Within DFT-HSE06, As₃Be₂PSi₂ (space group C2) is found to have a computed Eg^dir of 1.67 eV.